Computed values

CoFe (Pm-3m), in shear on (110) along [1-11], other stresses relaxed
functional: RPBE
remark: the same calculation in PBEsol missed its lab check
ideal shear strength (ISS) taken as the first peak in true stress: 8.47 GPa

platinum dialuminide (PtAl2) (Fm-3m), fluorite-type structure, in shear on (111) along [-1-12], other stresses relaxed
functional: r2SCAN
remark: this method missed its lab check; in r2SCAN an instability sets in before the peak
ideal shear strength (ISS) taken as the first peak in true stress: 2.75 GPa
theoretical shear strength normalised by the shear modulus: 0.069

germanium (Ge) (Fd-3m), ordered alloy formed by replacing 1 out of every 16 Ge atoms with Sn, neutral Ge15Sn cell of symmetry F-43m, in shear on (111) along [11-2], other stresses relaxed
functional: r2SCAN
remark: not checked against measurements; earlier instabilities weren't tested
ideal shear strength (ISS) taken as the first peak in true stress: 5.64 GPa
engineering shear strain γ_m corresponding to the stress maximum: 28 %
change in ideal shear strength relative to the pure host: -8.8 %

aluminium arsenide (AlAs) (F-43m), in shear on (001) along [110], other stresses relaxed
functional: PBEsol
remark: the same calculation in r2SCAN missed its lab check
ideal shear strength (ISS) taken as the first peak in true stress: 10.9 GPa

AlTi2C (P6_3/mmc), MAX-phase structure, in shear on (10-10) along [-12-10], other stresses relaxed
functional: r2SCAN
remark: this method missed its lab check
ideal shear strength (ISS) taken as the first peak in true stress: 19.8 GPa
theoretical shear strength normalised by the shear modulus: 0.153

scandium trialuminide (Al3Sc) (Pm-3m), L12 structure, in shear on (110) along [1-10], other stresses relaxed
functional: r2SCAN
remark: this method missed its lab check
ideal shear strength (ISS) taken as the first peak in true stress: 10.4 GPa
theoretical shear strength normalised by the shear modulus: 0.124

ZrN (Fm-3m), in shear on (111) along [1-10], other stresses relaxed
functional: r2SCAN
remark: this method missed its lab check
ideal shear strength (ISS) taken as the first peak in true stress: 29.2 GPa
theoretical shear strength normalised by the shear modulus: 0.170

indium monophosphide (InP) (F-43m), ordered alloy formed by replacing 1 out of every 8 In atoms with Cd, neutral In7CdP8 cell of symmetry F-43m, in shear on (111) along [11-2], other stresses relaxed
functional: r2SCAN
remark: not checked against measurements; another distortion may set in much earlier; earlier instabilities weren't tested
ideal shear strength (ISS) taken as the first peak in true stress: 4.40 GPa
engineering shear strain γ_m corresponding to the stress maximum: 42 %
change in ideal shear strength relative to the pure host: -7.4 %